DFT results

Formula; Space group; Functional; Result
LiInAlBr₅; C2/c; r2SCAN+rVV10; "n(In 5s) per atom summed over filled states 1.9; indium 5s band centre (filled states only, valence band top at zero) -1.99 eV; n(In 5p) per atom summed over filled states 0.8; n(Al 3p) per atom summed over filled states 1.5; n(Br 4p) per atom summed over filled states 5.4; bromine 4p band centre (filled states only, valence band top at zero) -2.40 eV"
Fe₂IrPt; I4/mmm; r2SCAN meta-GGA; "CIE L* 86; a* (CIELAB colour) -1; CIELAB b* (+ yellow, − blue) 0.00; C* (CIELAB color) 1"